Computed values

Crystal	Space group	System	Method	Result
Al₂GaInO₆	#8	-0.5% axial strain in the [100] direction	MACE-MPA-0 (machine-learned potential)	cell volume per atom 11.5 Å³ per atom
Ba₂CeO₆Sn	#123	-	MACE-MPA-0 (machine-learned potential)	bulk modulus B 114 GPa